First-principles data

1. AlCuAu2 in Fm-3m, cubic: DFT (PBEsol) shear modulus G 29 GPa, elastic modulus 82 GPa
2. Cu2CdGeTe2S2 in C2: r2SCAN+rVV10 ΔH_f -0.34 eV/atom
3. Ta2SiC3 in P-3m1: r2SCAN meta-GGA theoretical density 10.13 g/cm3, E_hull (compound itself excluded from the hull) 303 meV atom⁻¹, cohesion energy 7.49 eV/atom, density of states at the Fermi level 0.17 per eV per atom
4. WTaB2 in Pmc21, orthorhombic: r2SCAN meta-GGA magnetization M 0.00 μ_B/atom
5. Bi8Ga14TiRuO36 in P2: r2SCANh calculated band gap 1.33 eV
6. AlFe in P4/mmm, tetragonal: r2SCAN meta-GGA bulk modulus B 141 GPa; vs expt.: AlFe (B2, Pm-3m): bulk modulus 152 GPa
7. SnZnN2 in Pmc21, orthorhombic: r2SCAN meta-GGA volume 13.4 Å³ per atom
8. BiCuMo3O12 in P21/c: r2SCAN meta-GGA volume 17.1 Å³ per atom
9. NbAlCl8 in Cmcm, orthorhombic: HSE06 hybrid DFT calculated minimum direct energy gap 3.29 eV, calculated SOC-corrected band gap 3.24 eV
10. Mo3CsSe3 in P63/m, hexagonal, (12-30) facet: r2SCAN+rVV10 surface formation energy 0.36 J/m^2
11. AcAt3 in P63/m, hexagonal, (11-20) facet: r2SCAN+rVV10 (remark: perhaps lowered by a distortion) surface formation energy 0.19 J/m^2
12. MgGeTa2Mo2O12 in Cmmm: r2SCAN+rVV10 magnetization M 0.00 μ_B/atom
13. Ta3NaN4 in P-3m1, trigonal: r2SCAN+rVV10 theoretical density 11.64 g/cm3, E_hull (compound itself excluded from the hull) 170 meV atom⁻¹, cohesion energy 6.79 eV/atom, density of states at the Fermi level 0.04 per eV per atom
14. Sc2SrS4 in Cmcm, orthorhombic: r2SCAN meta-GGA magnetization M 0.00 μ_B/atom
15. SbSeBr in P321, trigonal: r2SCAN+D4 magnetization M 0.00 μ_B/atom
16. RhFeTi2 in Fm-3m, cubic: r2SCAN meta-GGA magnetization M 0.21 μ_B/atom